Computed values

rutile-type chromium(IV) oxide
functional: r²SCAN+U
modulus of rigidity (G): 119 GPa
modulus of elasticity in tension: 307 GPa

ZnBe$_3$Se$_4$ (R3m)
functional: HSE
calculated smallest valence-to-conduction band separation at the same k-point: 3.93 eV